Simulation summary

## Ga dangling bond with three N back-bonds and added OH near the Si3N4 interface on the polar faces of GaN, depth 0.6 Å in the GaN, Ga-polar (0001) face against Si3N4, interface 1
HSE06 hybrid DFT results
remark: one site in one model; shallow levels aren't counted; a lower structure may be missing; its depth differs with its charge
stable charge across the gap of GaN: 0.00 e

## Ga_Al substitutional defect near the Al2O3/GaN(0001) interface, 2.2 Å into amorphous Al2O3 from interface 1 (Ga face, (0001), of GaN), site bonded to 5 O
HISS results
remark: one site in one model; shallow levels aren't counted; includes a wider rearrangement of the stack
stable charge across the gap of GaN: 0.00 e